DFT results

With PBE+U, we obtain for thulium manganite (space group P63cm) a cell parameter a of 6.128 Å and a c-axis length of 11.47 Å. In the lab, TmMnO3 (P63cm) shows a = 6.062, c = 11.4 Å (hexagonal, LuMnO3 type, 298 K, cooled from 1100 °C, X-ray diffraction).

With DFT-PBEsol, we obtain for CeLaRu4 (space group F-43m) a formation enthalpy of -0.14 eV per atom.

Calculations on Li2PdO2 (space group Immm) with RPBE (remark: without LO-TO splitting) yield an ω_max(Γ) of 584 1/cm.

Calculations on MgSnGe2As4 (space group Cm) with DFT-PBE (remark: doubtful: it includes the strain energy of another functional's geometry) yield a formation enthalpy of 0.11 eV per atom.

With PET-OMat-S (machine-learned potential), we obtain for In7P6As (space group Imm2) a modulus of rigidity (Hill average) of 30.40 GPa and a Young's modulus (Voigt–Reuss–Hill average) of 77.32 GPa.

With RPBE, we obtain for AlCu3 (space group Pmm2) (on the lattice of NiCu3) (remark: doubtful) a mean magnitude of the group velocity on the Fermi surface of 8.112 10⁵ m/s.

With DFT (LDA), we obtain for ordered GeS0.5Se0.5 (space group P4/mmm) a formation enthalpy of -0.33 eV per atom.

With DFT-PBEsol, we obtain for MgCd3Zn4O8 (space group Pm) (+2.25% uniaxial strain along [001], other dimensions held) (remark: doubtful: the gap is so narrow that the bands may be inverted) an average electron effective mass of 0.09 mₑ.